Calculations on the bimetallic Pt/Rh(111) surface subjected to +1.5% strain at a temperature of 100 °C with VASP (RPBE) yield a normalized first moment of the d-projected DOS of -2.29 eV, a min. ΔE_ex with the 2nd layer of 0.29 eV, a frequency of the M–CO stretching mode for atop-bound CO of 471 cm^-1, a T_desorption of 313 K and a CO coverage θ of 0.25 ML.
With RPBE, we obtain for Pd/Rh/Ag(111) (ε = −1.5%) a normalized first moment of the d-projected DOS of -1.87 eV.
Calculations on Pd3Rh/Rh(111) (ε = +2%, T = 200 °C) with VASP (RPBE) yield a normalized first moment of the d-projected DOS of -1.97 eV, a min. ΔE_ex with the 2nd layer of 0.40 eV, an adsorption energy of CO of -1.66 eV, a frequency of the M–CO stretching mode for atop-bound CO of 491 cm^-1 and a stretching frequency ν(C–O) for top-site CO of 2026 cm^-1.
Calculations on Pd3Zn/Ir(111) (ε = +0.5%, T = 240 °C) with RPBE yield a normalized first moment of the d-projected DOS of -2.25 eV and a min. ΔE_ex with the 2nd layer of 0.96 eV.